compound	space group	method	result
sodium manganese indium chloride (NaMnIn₂Cl₅)	#36	r2SCAN+U+rVV10	average Bader volume of Na 9.3 Å3; average Bader volume of Mn 12.8 Å3; average Bader volume of In 28.9 Å3; average Bader volume of Cl 30.8 Å3
La₅Ag₂Bi intermetallic	#140	r²SCAN	dNN(La–Ag) 3.20 angstrom; dNN(La–Bi) 3.42 angstrom
lanthanum tin oxide (La₆SnO₁₂)	#2	r²SCAN	shear modulus μ 50.7 GPa; modulus of elasticity in tension 134 GPa; transverse contraction ratio 0.32; density ρ 6.13 g/cm3; bulk modulus 127 GPa; A^U 0.26
ordered Sc₃PTe₁.₅S₀.₅	#12	r²SCAN	average Bader volume of Sc 11.5 Å3; average Bader volume of P 28.7 Å3; average Bader volume of Te 35.9 Å3; average Bader volume of S 26.5 Å3
Cu(VO)₂(PO₄)₂	#14	r2SCAN+U	magnitude of CQ(V) 11.9 MHz; highest NQR transition frequency for V 2.56 MHz; EFG tensor eigenvalue Vzz for P -1.46 ×10²¹ V/m²; ηQ(P) 0.96
strontium copper zinc fluoride (SrCuZnF₆)	#5	r²SCAN	elastic modulus c11 82.7 GPa; elastic modulus c12 30.9 GPa; elastic modulus c13 40.8 GPa; elastic modulus c22 97.2 GPa; elastic modulus c23 59.1 GPa; elastic modulus c33 94.2 GPa
barium cadmium ruthenium oxide (Ba₃CdRuO₆)	#167	r²SCAN	average Bader volume of Ba 23.0 Å3; average Bader volume of Cd 16.5 Å3; average Bader volume of Ru 10.6 Å3; average Bader volume of O 13.5 Å3
cubic double perovskite PMW	-	r2SCAN+SOC	spin splitting of the valence band 0.00 meV; VB spin-splitting coefficient α 0.00 eV Å; conduction-band split-off energy 0.097 eV; conduction band spin-splitting energy 0.00 meV; conduction-band spin-splitting coefficient α 0.00 eV Å